When [Cd(HO₂)(H₂O)₅]⁺ in aqueous solution (octahedral, singlet, ligand bound by 1 O, protonated at O; ligand, in any protonation state: peroxide) is calculated with B3LYP-D4/C-PCM with no outer waters (remark: a structure keeps a stray imaginary mode), the distance between cadmium and the coordinating oxygen of the ligand is 2.213 Å, the shortest Cd–OH2 bond length is 2.346 Å and the d_max(Cd–OH2) is 2.401 Å.